Computed values

Crystal; Method; Result
silicon carbide (110) [F-43m] deposited on tetragonal zinc germanium phosphide (110); r2SCAN+rVV10; "work of interfacial separation 2.32 J/m²; minimum distance across the interface d_min 1.89 Å; interface dipole potential step ΔV 0.0618 eV"
cubic trivanadium silicide (100) deposited on cubic tantalum nitride (100); r2SCAN+rVV10; "work of interfacial separation 3.31 J/m²; minimum distance across the interface d_min 1.97 Å; V_CPD 0.610 eV"
tetragonal tin(101) deposited on hexagonal zirconium(0001), fit 4; r2SCAN+rVV10; "work of interfacial separation 3.08 J/m²; minimum distance across the interface d_min 3.06 Å; V_CPD 0.00147 eV"
hexagonal palladium silicide (11-21) deposited on hexagonal tungsten carbide (11-20); r2SCAN+rVV10; "work of interfacial separation 3.51 J/m²; minimum distance across the interface d_min 1.88 Å; V_CPD 0.239 eV"